Computed values

An isolated sheet of MgAl2Se4 was studied in DFT-PBEsol, where its ionization potential equals 4.9 eV.